Computed values

The reaction Si-N + H2 → Si-H + H-N of one molecule with one Si-N bond in Hf$_2$Si$_2$O$_5$N$_2$ glass (at one 1.68 Å bond picked as typical, with the attacked Si bonded to 2 O and 2 N, and the leaving N to 2 Si and 1 Hf at angles of 126° and 134° to the bond) was studied in r²SCAN+rVV10 (remark: this method missed its lab check on reaction energies; a learned potential made the glass; the search is unsure in glasses with a metal; the attacked bond doesn't fully break), where its reaction energy (from the free gas and the empty glass, negative if favourable) equals 1.38 eV.
the reaction CH3CH(CH3)NCCH2* → CH3C(CH3)NCCH2* + H* on Al/Cu-terminated η2-CuAl(001) (axes b < c < a) was studied in r²SCAN+rVV10//rev-vdW-DF2 (remark: not checked against measurements), where its reaction energy (each species adsorbed separately) equals 0.81 eV.
surface decomposition of Al(CH$_3$)$_3$Cl* to Al(CH$_3$)$_3$* + Cl* on the Al termination of NiAl(100) was studied in optB88-vdW//rev-vdW-DF2 (remark: this method puts whole depositions too far uphill; a bond is so stretched that an adsorbate may be little more than its pieces), where its reaction energy (each species adsorbed separately) equals -0.20 eV.
the reaction Al(C$_2$H$_5$)$_3$Br* → Al(C$_2$H$_5$)$_3$* + Br* on Al-terminated D023-ZrAl$_3$(110) was studied in RPBE//rev-vdW-DF2 (remark: this method puts whole depositions too far uphill), where its reaction energy (each species adsorbed separately) equals -0.17 eV.
Within r²SCAN+rVV10, the ligand transfer F* + SiBr(CH3)3 → Br* + SiF(CH3)3, which hands Br to a top Li atom (originally bonded to 5 F) on (100) facet of LiF (1.18 nm² surface cell) (remark: not checked against measurements; the product has a lower form) is found to have a reaction energy (from the separated reactants to the separated products) of 1.42 eV and a desorption energy of the gaseous product of 1.15 eV.
the reaction H2* → 2 H* on Ni-terminated δ-Ni2Si(100) (axes b < a < c) precovered with 11.5 H per nm² (surface cell area 1.05 nm²) was studied in r²SCAN+rVV10//rev-vdW-DF2 (remark: not checked against measurements), where its reaction energy (each species adsorbed separately) equals 0.42 eV.
Within RPBE//r²SCAN+rVV10, the ligand transfer F* + HCl → Cl* + HF, which hands Cl to a top Al atom (originally bonded to 5 F) on 5-fold site of α-AlF$_3$(01$\bar{1}$2) (1.92 nm² surface cell) (remark: not checked against measurements; the ligand ends on another atom) is found to have a reaction energy (from the most strongly bound state found to the separated products) of 0.92 eV.
The ligand transfer F* + BCl3 → Cl* + BFCl2, which hands Cl to a top Zr atom (originally bonded to 5 F and 3 O; already with 1 Cl in place of as many F) on fluorinated m-ZrO$_2$($\bar{1}$11), F areal density 18.0 × 10¹⁴ cm⁻² (1.33 nm² surface cell) was studied in r²SCAN+rVV10 (remark: not checked against measurements; a surface atom is also pulled from its site; the product has a lower form; the starting surface has a lower form; the surface is metastable, as it has a lower form), where its reaction energy (from the separated reactants to the separated products) equals 0.42 eV and its desorption energy of the gaseous product equals 0.52 eV.
N$_2$H$_4$* → NH$_2$NH* + H* on Mo(110) already carrying 1.8 × 10¹⁴ CH$_2$CHCHCH$_2$/cm² (surface cell area 1.12 nm²) was studied in RPBE//rev-vdW-DF2 (remark: not checked against measurements; the layer has a lower arrangement that the search missed), where its reaction energy (each species adsorbed separately) equals -1.18 eV.
The reaction SiH2Cl* → SiH2* + Cl* (decomposition of an adsorbed fragment; the group's Cl moves to a surface Si atom that is three or more bonds from its site, and its Si atom bonds to a surface Si atom that is two bonds from its site) at the two atoms of one dimer (Si-SiH2Cl and Si-Cl) on otherwise clean Si(001) surface in its 2×1 reconstruction under +1.5% in-plane strain (2.44 nm² surface cell) was studied in rev-vdW-DF2//r²SCAN+rVV10 (remark: not checked against measurements; a state with two lone dangling bonds may have a lower, spin-polarized form; the reference surface relaxed to a lower form), where its reaction energy equals -0.30 eV.
the reaction CH3* → CH2* + H* on Ni/Si-terminated NiSi(111) precovered with 5.2 CH3 per nm² (1.16 nm² cell) was studied in rev-vdW-DF2 (remark: not checked against measurements; the layer rearranges into a higher form than its reference, and a lower one may exist), where its reaction energy (each species adsorbed separately) equals 0.37 eV.
Within optB88-vdW//rev-vdW-DF2, CCF* → CF* + C* on Ir(100) (remark: not checked against measurements) is found to have a reaction energy (each species adsorbed separately) of -0.71 eV.